Computed values

crystal & system & functional & remark & photoluminescence linewidth at 0 K for recombination of a valence-band hole with the defect in charge state -1 [eV] \\
\hline
diamond cubic Si & $\mathrm{Te_{Si}}$–$\mathrm{V_{Si}}$, net spin 2 μB at charge 0 and 1 μB at charge -1 & DFT-HSE06 & the spin is unsure; such values missed their lab check & 0.13 \\